DFT results

Pb2La4Cl3 [P-3m1] was studied in anisotropic Eliashberg theory in PBEsol, with spin-orbit coupling, where its anisotropic Migdal–Eliashberg critical temperature Tc with spin–orbit coupling (SOC) equals 0.3 K.

Within anisotropic Eliashberg theory in PBEsol, with spin-orbit coupling, Zr6ZnBi2 [P-62m] is found to have an anisotropic Migdal–Eliashberg critical temperature Tc with spin–orbit coupling (SOC) of 0.0 K.

Nb3Se2 [I4/mmm] was studied in anisotropic Eliashberg theory in PBEsol, with spin-orbit coupling, where its anisotropic Migdal–Eliashberg critical temperature Tc with spin–orbit coupling (SOC) equals 0.2 K.

Bi2AsTe [R-3m] was studied in anisotropic Eliashberg theory in PBEsol, with spin-orbit coupling, where its anisotropic Migdal–Eliashberg critical temperature Tc with spin–orbit coupling (SOC) equals 4.1 K.

Ta2Te [P4/nmm] was studied in anisotropic Eliashberg theory in PBEsol, with spin-orbit coupling, where its anisotropic Migdal–Eliashberg critical temperature Tc with spin–orbit coupling (SOC) equals 2.7 K.